PH2* → PH* + H* on Co/Si-terminated CoSi(100) by r2SCAN+rVV10//rev-vdW-DF2 (remark: the same calculation in rev-vdW-DF2 missed its lab check; the slab's lower magnetic state isn't used) => reaction barrier measured from the adsorbed reactant 0.37 eV
the reaction star-C4* → CCC* + C* on Rh(111), star-C4: three bare carbon atoms around a fourth by RPBE//rev-vdW-DF2 => reaction barrier measured from the adsorbed reactant 0.70 eV
CH2OH(ads) → CH2(ads) + OH(ads) on γ-TiAl(110) with Al termination by rev-vdW-DF2 (remark: this method missed its lab check) => reaction barrier measured from the adsorbed reactant 0.43 eV
the reaction cyclo[C(CH)CCCHCH]* → CHCCHCHCC* on Si-terminated PtSi(011) (axes b < a < c) by optB88-vdW//rev-vdW-DF2 (remark: the same calculation in rev-vdW-DF2 missed its lab check) => reaction barrier measured from the adsorbed reactant 2.59 eV
C2H2(ads) → 2 CH(ads) on Ir(111) with 16.5 preadsorbed Si atoms per nm², periodic surface cell of 1.03 square nanometres by r2SCAN+rVV10//rev-vdW-DF2 (remark: the same calculation in rev-vdW-DF2 missed its lab check on clean surfaces' barriers; the surface itself rearranges; the layer has a lower arrangement that the search missed; the layer is metastable) => reaction barrier measured from the adsorbed reactant 1.95 eV
reaction Mo(CH2CHCH2)Cp(CO)2* → Mo(cyclo[CCHCHCHCH])(CH2CHCH2)(CO)2* + H* on Mo(321) by r2SCAN+rVV10//rev-vdW-DF2 (remark: the same calculation in rev-vdW-DF2 missed its lab check; a lower path, on which other bonds change too, may exist; the barrier may be far too high, as the path may not begin at the reactant's lowest pose) => reaction barrier measured from the adsorbed reactant 2.36 eV, transition-state energy relative to the gas-phase reactant -3.99 eV
I atom transfer from adsorbed SiF3I to the Si-terminated (112) surface of tetragonal WSi2, leaving SiF3* by r2SCAN+rVV10//rev-vdW-DF2 (remark: the same calculation in rev-vdW-DF2 missed its lab check) => reaction barrier measured from the adsorbed reactant 0.36 eV, transition-state energy relative to the gas-phase reactant -0.05 eV
Al(C2H5)3* dissociation to Al(C2H5)2* and C2H5* on the Al-terminated RuAl(100) surface at a precoverage of 15.8 O nm⁻², periodic surface cell of 1.07 square nanometres by rev-vdW-DF2 (remark: this method missed its lab check on clean surfaces' barriers; the surface itself rearranges; an adsorbed state may be short-lived; it may split as it lands; may include a further rebuilding of the surface) => reaction barrier measured from the adsorbed reactant 0.11 eV
elementary step N(CH3)2* + * → CH3NCH2* + H* on Mo3Si(110) with Si termination by rev-vdW-DF2 (remark: this method missed its lab check) => reaction barrier measured from the adsorbed reactant 0.94 eV
cyclo[CH(SiI)CHCHCHCH](ads) → C5H5(ads) + SiI(ads) over Si-terminated TaSi2 (10-12) by rev-vdW-DF2 (remark: this method missed its lab check; only an estimate, as no saddle converged) => reaction barrier measured from the adsorbed reactant 0.63 eV
CH3CH(CH3)CH3* dissociation to CH3C(CH3)CH3* + H* at the (0001) surface of ruthenium by RPBE//rev-vdW-DF2 (remark: the reactant is unbound in this method, so this means little) => reaction barrier measured from the adsorbed reactant 1.26 eV
reaction Ni(EtCp)2* → Ni(cyclo[C(CHCH3)CHCHCHCH])(EtCp)* + H* on Ni-terminated δ-Ni2Si(100) (axes b < a < c) precovered with 22.9 Ni per nm², periodic surface cell of 1.57 square nanometres by rev-vdW-DF2 (remark: this method missed its lab check on clean surfaces' barriers) => reaction barrier measured from the adsorbed reactant 0.20 eV, transition-state energy relative to the gas-phase reactant -2.27 eV, change in apparent activation energy relative to the clean surface, both measured from the gas phase -0.78 eV
CH3C(CH3)OH* dissociation to CH3C(CH2)OH* + H* at the (0001) surface of cobalt by r2SCAN+rVV10//rev-vdW-DF2 (remark: the same calculation in rev-vdW-DF2 missed its lab check) => reaction barrier measured from the adsorbed reactant 0.37 eV
reaction Hf(cyclo[CCHCHCHCH])* → Hf* + cyclo[CCHCHCHCH]* on Si-terminated HfSi(210) (axes b < c < a) by rev-vdW-DF2 (remark: this method missed its lab check) => reaction barrier measured from the adsorbed reactant 2.68 eV
the reaction CH* → C* + H* on Si-terminated hexagonal MoSi2(10-11) by RPBE//rev-vdW-DF2 => reaction barrier measured from the adsorbed reactant 1.69 eV
elementary step COOH* + * → CO2* + H* on NiSi2(111) with Si termination by r2SCAN+rVV10//rev-vdW-DF2 (remark: the same calculation in rev-vdW-DF2 missed its lab check) => reaction barrier measured from the adsorbed reactant 0.81 eV
the reaction SiHF3* → SiF3* + H* on Si-terminated IrSi(011) (axes b < a < c) by optB88-vdW//rev-vdW-DF2 (remark: the same calculation in rev-vdW-DF2 missed its lab check) => reaction barrier measured from the adsorbed reactant 0.12 eV, transition-state energy relative to the gas-phase reactant -0.19 eV
the reaction CCHCHCCHC* → CCHCHC* + CHC* on Si-terminated C54-TiSi2(111) by optB88-vdW//rev-vdW-DF2 (remark: the same calculation in rev-vdW-DF2 missed its lab check; the surface itself rearranges) => reaction barrier measured from the adsorbed reactant 1.80 eV
elementary step SiF2I* + * → SiFI* + F* on CoSi2(111) with Si termination by optB88-vdW//rev-vdW-DF2 (remark: the same calculation in rev-vdW-DF2 missed its lab check) => reaction barrier measured from the adsorbed reactant 0.56 eV
CH2C* dissociation to CHC* + H* at the (111) surface of nickel by r2SCAN+rVV10//rev-vdW-DF2 (remark: the same calculation in rev-vdW-DF2 missed its lab check) => reaction barrier measured from the adsorbed reactant 0.75 eV
bond cleavage in Mo(OH)N* yielding MoON* and H* on the Mo/N-terminated (001) facet of β-phase Mo2N by r2SCAN+rVV10//rev-vdW-DF2 (remark: the same calculation in rev-vdW-DF2 missed its lab check) => reaction barrier measured from the adsorbed reactant 1.33 eV
reaction Al(N(CH3)2)(CH3)* → Al(N(CH3)2)* + CH3* on Al/Sc-terminated Al3Sc(111) by optB88-vdW//rev-vdW-DF2 (remark: the same calculation in rev-vdW-DF2 missed its lab check) => reaction barrier measured from the adsorbed reactant 1.37 eV
dissociation of adsorbed Al(CH3)2Cl into adsorbed Al(CH3)Cl and CH3 on Al-terminated θ-CuAl2(001) with 2.2 preadsorbed acetylacetonate ligands per nm², 1.83 nm² cell, acac: acetylacetonate by optB88-vdW//rev-vdW-DF2 (remark: the same calculation in rev-vdW-DF2 missed its lab check on clean surfaces' barriers; the surface itself rearranges; the layer has a lower arrangement that the search missed) => reaction barrier measured from the adsorbed reactant 0.92 eV
TiH(NH2)Cl* → TiH(NH2)* + Cl* on N/Ti-terminated TiN(100) by rev-vdW-DF2 (remark: this method missed its lab check) => reaction barrier measured from the adsorbed reactant 1.27 eV
reaction ZrCpCl2* → ZrCpCl* + Cl* on Si-terminated ZrSi2(021) (axes c < a < b) by optB88-vdW//rev-vdW-DF2 (remark: the same calculation in rev-vdW-DF2 missed its lab check) => reaction barrier measured from the adsorbed reactant 0.81 eV
Co(C2H5)Cl* → Co(C2H4)Cl* + H* on Al/Co-terminated CoAl(110) by optB88-vdW//rev-vdW-DF2 (remark: the same calculation in rev-vdW-DF2 missed its lab check; the program warned about an electronic state; the barrier may be too low, as DFT didn't follow the whole path) => reaction barrier measured from the adsorbed reactant 0.58 eV
the reaction Ti(N(CH3)2)4* → Ti(N(CH3)2)3* + N(CH3)2* on Si-terminated TiSi(210) (axes b < c < a) by rev-vdW-DF2 (remark: this method missed its lab check; the barrier may be too low, as DFT didn't follow the whole path; the top lies below the separated reactants or products) => reaction barrier measured from the adsorbed reactant -0.01 eV, transition-state energy relative to the gas-phase reactant -1.88 eV